Computed values

| compound | space group | theory | remark | net spin moment [μ_B/atom] |
|---|---|---|---|---|
| K$_2$CaSi$_4$ | Pmmn, orthorhombic | HSE06 | - | 0.00 |
| Hg2Ni3TeO8 | C2/m | r2SCAN+U | - | 0.00 |
| Zr$_7$NbMo | R3, rhombohedral | r2SCAN | - | 0.00 |
| Fe$_{11}$Co$_{12}$B$_6$ | Fm$\bar{3}$m, cubic | r2SCAN | - | 1.64 |
| La$_3$AlO | Pm$\bar{3}$m, cubic | r2SCAN+rVV10 | - | 0.00 |
| HfB$_2$O$_5$ | Pbcn, orthorhombic | r2SCAN | - | 0.00 |
| Li$_2$ZnIn$_4$Se$_4$S$_2$ | P$\bar{3}$m1, trigonal | r2SCAN+rVV10 | - | 0.00 |
| Ga3Mo2S7 | P-6 | r2SCAN+rVV10 | - | 0.00 |
| CsIn2Sb2 | I4/mmm | r2SCAN+rVV10 | - | 0.00 |
| TiTa$_2$W$_2$N$_3$ | I4/mmm, tetragonal | r2SCAN | - | 0.00 |
| Nd$_2$Cd$_6$S$_9$ | P$\bar{3}$1m, trigonal | r2SCAN | 4f moments left out | 0.00 |
| K$_2$Cd$_3$Te$_4$ | Pnma, orthorhombic | r2SCAN+rVV10 | - | 0.00 |